Simulation summary

HfZrO4 [Pc], C on O's site next to Sr on Hf's site, polar orthorhombic phase, Hf and Zr in alternate (001) planes, charge 0, at a 3-fold site of O, C1 symmetry by PBEsol at r²SCAN's lattice (remark: the structure may be metastable in r2SCAN) => ⟨d(C–O)⟩ over 2 O neighbors of the defect C 1.488 angstrom
monoclinic ZrO2, defect pair of a C-on-O substitution and a Ga-on-Zr substitution (C_O–Ga_Zr), charge state +1, 3-fold coordinated O site, C1 symmetry by DFT (r2SCAN) (remark: the structure may be metastable in r2SCAN) => ⟨d(C–O)⟩ over 2 O neighbors of the defect C 1.432 angstrom, net integrated spin magnetization 0 Bohr magnetons